Calculated properties

Within CCSD(T)//ωB97X-D3(BJ), gaseous W(CO)2(NO) (name: dicarbonyl(nitrosyl)tungsten) (remark: not checked against measurements; a ground state's spin is unsure) is found to have an adiabatic electron affinity of 1.96 eV.
gaseous Nb(OH)3 (name: trihydroxoniobium) was studied in CCSD(T)//ωB97X-D3(BJ) (remark: not checked against measurements; a ground state's spin is unsure; spin-contaminated), where its adiabatic electron affinity equals 0.42 eV.
gaseous AlEt3 (name: triethylaluminium) was studied in CCSD(T)//ωB97X-D3(BJ) (remark: not checked against measurements; the ion is at best metastable), where its adiabatic electron affinity equals 0.10 eV and its VDE (anion) equals 0.78 eV.
Within ωB97M-V//ωB97X-D3(BJ), gaseous HfF3(PMe3) (name: trifluoro(trimethylphosphine)hafnium) (remark: not checked against measurements) is found to have an adiabatic electron affinity of 0.39 eV.
Within B2GP-PLYP-D3(BJ)//ωB97X-D3(BJ), gaseous NtBu (name: tert-butylnitrene) is found to have an adiabatic electron affinity of 0.24 eV.
gaseous VO(OMe)2 (name: dimethoxooxovanadium) was studied in CCSD(T)//ωB97X-D3(BJ) (remark: not checked against measurements), where its adiabatic electron affinity equals 0.97 eV.
Within PBE0-D3(BJ)//ωB97X-D3(BJ), gaseous Cu(acac)(OH2) (name: (acetylacetonato)(aqua)copper) (remark: not checked against measurements) is found to have an adiabatic electron affinity (AEA) with the anion as a loose complex of fragments of 0.23 eV and an E(neutral) − E(anion) at the optimised anion geometry (weakly bound fragments) of 1.30 eV.
gaseous CoI(CO)2 (name: dicarbonyliodocobalt) was studied in B2GP-PLYP-D3(BJ)//ωB97X-D3(BJ) (remark: not checked against measurements), where its adiabatic electron affinity equals 1.50 eV.
Within B2GP-PLYP-D3(BJ)//ωB97X-D3(BJ), gaseous N2F2 (name: difluorodiazene) (remark: not checked against measurements) is found to have an adiabatic electron affinity (AEA) with the anion as a loose complex of fragments of 3.33 eV and an E(neutral) − E(anion) at the optimised anion geometry (weakly bound fragments) of 4.25 eV.
gaseous SiH2(PMe3) (name: dihydrido(trimethylphosphine)silicon) was studied in PBE0-D3(BJ)//ωB97X-D3(BJ) (remark: not checked against measurements; the ion is at best metastable; a dipole-bound anion wouldn't show in this basis), where its adiabatic electron affinity (AEA) with the anion as a loose complex of fragments equals -0.40 eV.
gaseous GeMe2(OSiH3) (name: dimethyl(siloxo)germanium) was studied in ωB97M-V//ωB97X-D3(BJ) (remark: not checked against measurements), where its adiabatic electron affinity equals 1.86 eV.
Within ωB97M-V//ωB97X-D3(BJ), gaseous Zn(CH2SiMe3) (name: (trimethylsilylmethyl)zinc) (remark: not checked against measurements) is found to have an adiabatic electron affinity of 1.09 eV.
Within B2GP-PLYP-D3(BJ)//ωB97X-D3(BJ), gaseous NiCl (name: nickel monochloride) (remark: not checked against measurements; spin-contaminated; an electronic state is unsure; a ground state's spin is unsure) is found to have an adiabatic electron affinity of 1.67 eV.
Within ωB97M-V//ωB97X-D3(BJ), gaseous BMe2(OAc) (name: (acetato)dimethylborane) (remark: not checked against measurements; the ion is at best metastable; a dipole-bound anion wouldn't show in this basis) is found to have an adiabatic electron affinity of -0.37 eV.
gaseous BH(NEt2) (name: (diethylamido)hydridoboron) was studied in ωB97M-V//ωB97X-D3(BJ) (remark: not checked against measurements; the ion is at best metastable), where its adiabatic electron affinity equals -0.01 eV and its VDE (anion) equals 0.25 eV.
Within PBE0-D3(BJ)//ωB97X-D3(BJ), gaseous H2O2 (name: hydrogen peroxide) (remark: not checked against measurements) is found to have an adiabatic electron affinity EA_ad (anion undergoes rearrangement) of 1.16 eV and a vertical detachment energy of the rearranged anion of 2.93 eV.
gaseous C2H5I (name: iodoethane) was studied in B2GP-PLYP-D3(BJ)//ωB97X-D3(BJ) (remark: not checked against measurements), where its adiabatic electron affinity (AEA) with the anion as a loose complex of fragments equals 0.78 eV and its E(neutral) − E(anion) at the optimised anion geometry (weakly bound fragments) equals 3.04 eV.
gaseous AsMe(NHMe) (name: methyl(methylamido)arsenic) was studied in ωB97M-V//ωB97X-D3(BJ) (remark: not checked against measurements), where its adiabatic electron affinity equals 0.60 eV.
Within CCSD(T)//ωB97X-D3(BJ), gaseous ScCl2 (name: scandium dichloride) (remark: not checked against measurements; spin-contaminated) is found to have an adiabatic electron affinity of 1.76 eV.
Within ωB97M-V//ωB97X-D3(BJ), gaseous SiH(NCMe) (name: (acetonitrile)hydridosilicon) (remark: not checked against measurements) is found to have an adiabatic electron affinity of 1.15 eV.
gaseous InMe(OCH2CF3) (name: methyl(2,2,2-trifluoroethoxo)indium) was studied in ωB97M-V//ωB97X-D3(BJ) (remark: not checked against measurements), where its adiabatic electron affinity equals 2.10 eV.
gaseous Zr(OMe)4 (name: tetramethoxozirconium) was studied in r2SCAN-D4//ωB97X-D3(BJ) (remark: not checked against measurements; the ion is at best metastable), where its adiabatic electron affinity equals -0.35 eV and its VDE (anion) equals 1.04 eV.
Within ωB97M-V//ωB97X-D3(BJ), gaseous SePh (name: phenylselenium) (remark: not checked against measurements) is found to have an adiabatic electron affinity of 2.17 eV.
gaseous HCNH (name: iminomethyl radical) was studied in r2SCAN-D4//ωB97X-D3(BJ) (remark: this method's mean absolute error is over its lab check's limit), where its adiabatic electron affinity equals 0.20 eV.
Within CCSD(T)//ωB97X-D3(BJ), gaseous BCl(OH2) (name: aquachloroboron) (remark: not checked against measurements; the ion is at best metastable) is found to have an adiabatic electron affinity of 0.30 eV and a VDE (anion) of 0.60 eV.
Within B2GP-PLYP-D3(BJ)//ωB97X-D3(BJ), gaseous CoH(CO)4 (name: tetracarbonylhydridocobalt) (remark: not checked against measurements; the double hybrid and the other functionals disagree; spin-contaminated) is found to have an adiabatic electron affinity EA_ad (anion undergoes rearrangement) of -1.15 eV.
Within ωB97M-V//ωB97X-D3(BJ), gaseous SH (name: sulfanyl radical) is found to have an adiabatic electron affinity of 2.27 eV.
Within ωB97M-V//ωB97X-D3(BJ), gaseous Nb(vinyl)F3 (name: trifluoro(vinyl)niobium) (remark: not checked against measurements; a ground state's spin is unsure) is found to have an adiabatic electron affinity of 1.21 eV.
Within ωB97M-V//ωB97X-D3(BJ), gaseous CH2=CMeCOOMe (name: methyl methacrylate) (remark: the ion is at best metastable) is found to have an adiabatic electron affinity of -0.14 eV.
gaseous Ru(O2CH)2 (name: bis(formato)ruthenium) was studied in ωB97M-V//ωB97X-D3(BJ) (remark: not checked against measurements; a ground state's spin is unsure), where its adiabatic electron affinity equals 1.43 eV and its VDE (anion) equals 1.50 eV.
gaseous IrMe(CO) (name: carbonyl(methyl)iridium) was studied in CCSD(T)//ωB97X-D3(BJ) (remark: not checked against measurements; includes a large, rough spin-orbit shift), where its adiabatic electron affinity equals 2.17 eV.
Within ωB97M-V//ωB97X-D3(BJ), gaseous HfF3(OH2) (name: aquatrifluorohafnium) (remark: not checked against measurements) is found to have an adiabatic electron affinity (AEA) with the anion as a loose complex of fragments of 0.88 eV.